formula  space group  system  functional  remark  result
trigonal TiAg₂F₈  P3̄m1, No. 164  -  mBEEF  -  theoretical band gap 0.00 eV
monoclinic W₂S₂SeTe  Cm, No. 8  -  HSE06+D3  -  theoretical smallest direct gap 1.781 eV
tetragonal MgGa₂SnN₄  I4̄2m, No. 121  In substitutional on Sn, site fraction 1/4  GGA-PBEsol  doubtful  theoretical widest gap near the Fermi level 1.113 eV
trigonal InAl₅As₃Sb₃  P3m1, No. 156  neutral Al on the Sb site (site 1 of 3), 36 atoms/cell  vdW-DF-cx  doubtful: the moment doesn't fit the electron count, so bands are partly filled on this k-mesh  theoretical gap between filled and empty levels 0.000 eV